First-principles data

compound; symmetry; method; colour CIELAB (L*); colour CIELAB (a*); colour CIELAB (b*); colour CIELAB (C*)
monoclinic Lu2Os2Si2C; C2/m, monoclinic; r²SCAN; 71; 4; -2; 4